Computed values

## rutile SnO2(1 0 1) surface, slab thickness = 5.3 Å
HSE12 results
calculated smallest direct gap: 2.873 eV
measured: bulk SnO2 (rutile, P42/mnm): band gap = 3.7 eV

## BiLaO2Se(0 1 0) surface (space group P2_1/m), slab thickness = 8.1 Å
PBEsol results
calculated smallest direct gap: 2.279 eV

## Ac2SiBr2 (space group P-3m1), sheet, 2-layer-thick film
HSE06+D3(BJ) results
calculated smallest direct gap: 0.914 eV

## AlLiRb2H6(1 1 0) surface (space group Fm-3m), slab thickness = 8.4 Å
HISS results
calculated smallest direct gap: 3.421 eV

## HgCsBrI2 (space group P2_1/m)
HISS results
calculated smallest direct gap: 3.666 eV

## K5H4F(1 0 0) surface (space group Immm), slab thickness = 3.9 Å
HISS results
calculated smallest direct gap: 3.968 eV

## AlCuCoTa (space group F-43m)
HSE06 results
calculated smallest direct gap: 1.228 eV

## InZnCsCl6(11-20) surface (space group P312), slab thickness = 12.9 Å
HSEsol results
calculated smallest direct gap: 4.863 eV

## NiO2 (space group P63mc), sheet, 2 layers
HSEsol results
calculated smallest direct gap: 2.902 eV

## AlRbS2(1 1 0) surface (space group Ama2), slab thickness = 7.8 Å
N12 results
calculated smallest direct gap: 2.735 eV

## MgPb2Sn2Se5 (space group Imm2), (010) surface, 12.0 Å film
PBEsol results
calculated smallest direct gap: 0.631 eV

## NaAuSe2 (space group P21/c), (100) surface, 13.6 Å film
HSE06 results
calculated smallest direct gap: 1.710 eV